DFT results

MoWS2Te2 (space group No. 156), W_Mo^0 defect, 24-atom cell by HSE -> theoretical widest gap near the Fermi level 0.884 eV, theoretical gap between filled and empty levels 0.884 eV